Within r2SCAN-D4//PBE0-D3(BJ), the gas-phase reaction CuCp(NMe3) → CuCp + NMe3 (remark: this method missed its lab check) is found to have a bond dissociation enthalpy at 298 K of 171.0 kJ/mol.
the gas-phase reaction BMe2(OtBu) → BMe(OtBu) + Me was studied in r2SCAN-D4//PBE0-D3(BJ) (remark: not checked against measurements), where its bond dissociation enthalpy at 298 K equals 382.4 kJ/mol.
Within r2SCAN-D4//PBE0-D3(BJ), the gas-phase reaction V(OEt)4 → V(OEt)3 + OEt (remark: not checked against measurements) is found to have a bond dissociation enthalpy at 298 K of 359.3 kJ/mol.
Within PBE0-D3(BJ), the gas-phase reaction ZnMe(CH2Ph) → ZnMe + CH2Ph (remark: the same calculation in ωB97M-V missed its lab check) is found to have a bond dissociation enthalpy at 298 K of 240.6 kJ/mol and a reaction entropy at 298 K and 1 bar of 149 J/(mol K).